First-principles data

isolated Ta atom on substrate-free 1H-MoSe2 single layer with two side-by-side through-thickness Se divacancies was studied in RPBE on r2SCAN+rVV10 geometries (remark: not checked against measurements; leaving the opening costs more; at its deepest site the atom has taken the place of one Mo, which it pushed off), where its energy barrier for passing through the monolayer from its lowest-energy site equals 0.91 eV. Within ωB97X-D3(BJ), the entrance-channel complex of the protolysis TaI5(g) + HN(CH3)2(g) → Ta(N(CH3)2)I4(g) + HI(g) (singlet) is found to have a r_H–I (bond formed during the reaction) of 2.92 Å and a MBO(H–I) for the bond formed during the reaction of 0.00. polar orthorhombic (Pca21) Hf0.5Zr0.5O2 with Tm on 6.25% of the cation sites and compensating vacancies on 1.56% of the O sites (stress-free, one quasi-random Hf15Zr15Tm2O63 cell) was studied in PBEsol (remark: not checked against measurements), where its a-axis lattice parameter equals 5.251 Å, its unit-cell dimension along the b axis equals 5.047 Å and its c equals 5.081 Å. an MFM capacitor at V = 0 (film: Pca21 HfO2 (111), both electrodes: Ru (0001)) (6 cation planes thick, hcp Ru strained to fit the film, abrupt single-domain model, polarization counted from cubic fluorite, with 1 O added for each outermost cation at its top interface, at the bottom electrode) was studied in TASK on r2SCAN+rVV10 geometries (remark: the same calculation in r2SCAN+rVV10 missed its lab check; includes any change in the interface's bonding), where its ΔφBn on switching P from pointing toward the electrode to pointing away from it equals -0.18 eV. Within harmonic transition-state theory on rev-vdW-DF2, the reaction H2* + Cl* -> HCl* + H* on nickel/silicon-terminated NiSi(111) precovered with 6.9 Cl/nm² (1.16 nm² cell) (remark: this method missed its lab check on clean surfaces' barriers; the layer rearranges into a higher form than its reference, and a lower one may exist) is found to have a 200 °C forward rate constant per site at unit coverages, log10(k/s⁻¹) of 0.4, a 300 °C forward rate constant per site at unit coverages, log10(k/s⁻¹) of 2.0, a 400 °C forward rate constant per site at unit coverages, log10(k/s⁻¹) of 3.1 and a log10 kb (s⁻¹ per site, unit coverages) at 300 °C of 8.6. the elementary step Si3H8* → SiH3SiH2SiH2* + H* on the Co/Si-terminated CoSi(100) surface precovered by 0.6 iPr-dad nm⁻² (1.56 nm² cell, iPr-dad: 1,4-diisopropyl-1,4-diazabutadiene) was studied in rev-vdW-DF2 (remark: this method missed its lab check on clean surfaces' barriers), where its ETS − E(gas-phase reactant) equals -3.15 eV. Within HSE06 (partly with r2SCAN force constants) + T-matrix and Boltzmann transport, a Mn(i) center in GaAs (charge +2, 5 unpaired electrons, no free-carrier scattering, 1e20 defects/cm³, 300 K, relaxation-time approximation) (remark: the same calculation in r2SCAN missed its lab check on dopants that give free carriers; the defect's scattering is probably a little low; leaves out scattering by the defect's spin or reorientation) is found to have a cut-off frequency below which phonon modes account for 50% of the lattice heat conduction of 1.5 THz and a cutoff phonon mean free path for 50% accumulation of κ_lat of 300 nm. Within DD-PBE0 on HSE06 geometries, O on N's site next to Y on Al's site in wurtzite AlN (space group P63mc) (charge 0, spin 1/2, about C1 symmetry, nucleus: Al with 4 N at 1.86 to 1.90 Å, 3.09 Å from the atom with the most spin) (remark: this charge is never the stable one; the sign means little, as η is near 1) is found to have a ²⁷Al nuclear quadrupole coupling constant (NQCC) of 2.21 MHz.